Computed values

At the HSE06 level, Ba₃MgO₄ (Pm-3m, no. 221) shows a theoretical band gap Eg of 1.8 eV.

According to PBEsol+SOC, Ti₂CoAl₂ (P-1, no. 2) has a density of states within about 0.4 eV of the Fermi energy of 0.956 states/eV per atom.

At the PBEsol level, ordered BiTe₀.₅S₁.₅ (P1, no. 1) shows a bulk modulus B of 21 GPa.

At the PBEsol level, ordered GaP₀.₈Sb₀.₂ (Cm, no. 8) (remark: without LO-TO splitting) shows an ω_max(Γ) of 372 1/cm.

According to PBEsol, Ag2FeInO4 (C2/m) has a density ρ of 7.003 g cm⁻³, an average nearest-neighbor distance of 2.060 Å, a unit-cell parameter a of 5.512 Å, a lattice constant b of 3.125 Å, a c lattice constant of 12.40 Å and a β (conventional cell) of 90.10 °.

According to r2SCAN, PbSeS (Ima2, no. 46) has a formation energy from the elements of -0.4 eV per atom.

At the r2SCAN level, RaNaSF (P4/nmm, no. 129) shows an electron band mass of 0.31 m_e.

According to PBEsol, gamma''-NbNi3 (I4/mmm) (-1% uniaxial strain along [001]) has a density of states within about 0.2 eV of the Fermi energy of 0.420 states/eV per atom, a mean Fermi speed of 4.017 10⁵ m/s, an E_strain of 0.837 meV/atom and an applied uniaxial stress (σ > 0 for tension) of -2.164 GPa.

According to r2SCAN, AuSb₂ (Pnnm, no. 58) (in the PdSb₂ lattice) (remark: without LO-TO splitting) has an ω_max(Γ) of 193 1/cm.

According to PET-OMat-S (machine-learned potential), Ga₂Al₅P₇ (Imm2, no. 44) has a bulk modulus B of 80 GPa.

According to PBEsol, RuNi2Si3 (P4/mmm) (remark: without LO-TO splitting) has an ω_max(Γ) of 416 1/cm.

According to PBEsol, RhPdZnAl (P4mm, no. 99) has an average volume per atom of 13 Å³/atom.

According to LC-ωPBE, ordered SnSe₀.₂₅Te₀.₇₅ (R-3m, no. 166) has a theoretical direct band gap of 3.352 eV.

According to LDA, Mg₅Y (Cmmm, no. 65) (sheared by +3.6% between the [001] and [100] axes) has a wavenumber of the lowest-lying optical phonon at the Brillouin zone centre (negative if imaginary) of 144.4 1/cm.

According to PBEsol, SrYO₄ (Cm, no. 8) has a Voigt–Reuss–Hill shear modulus of 25.15 GPa, a Young's modulus E in the Hill approximation of 68.57 GPa, a ν (Hill average) of 0.363, a longitudinal sound speed in the polycrystalline material of 5.033 km s⁻¹, a transverse sound velocity vt of the polycrystalline aggregate of 2.333 km s⁻¹ and a θD from the mean sound velocity of 321.5 K.

According to r2SCAN+D3(BJ)-ATM, KRb₂VO₄ (I-42m, no. 121) (at 2.5 GPa) has an average volume per atom of 19 Å³/atom.

At the DD-r2SCANH level, Cs₂SrH₄ (I4/mmm, no. 139) shows a theoretical band gap Eg of 5.4 eV.

According to PET-MAD-S 1.6 (machine-learned potential), CsRb2SbF6 (R3) has a θD from the mean sound velocity of 145.8 K.

At the HSE06 level, ordered Ga₀.₂₅Al₀.₇₅P₀.₇₅Sb₀.₂₅ (Cm, no. 8) (-3% [010] uniaxial strain) shows an average volume per atom of 22 Å³/atom.

At the r2SCAN level, Co₂NiCu₃Sn₆ (R-3, no. 148) (at 16 GPa) shows a relative volume change of -10.50 %.

At the PET-OMat-S (machine-learned potential) level, ordered Ca₂AuAs₀.₅P₀.₅ (P2/m, no. 10) shows a formation energy from the elements of -0.9 eV per atom.

At the r2SCAN+D3(BJ) level, CSe (Pnma, no. 62) (at 1 GPa) (remark: doubtful) shows a c lattice constant of 3.932 Å.

According to r2SCAN, LiAgCl₂ (P-4m2, no. 115) has a harmonic mean of the directional hole effective masses of 1.908 m_e.

At the PET-OMAD-S (machine-learned potential) level, La2YFe3Si6 (C2/m) shows an average volume per atom of 17 Å³/atom.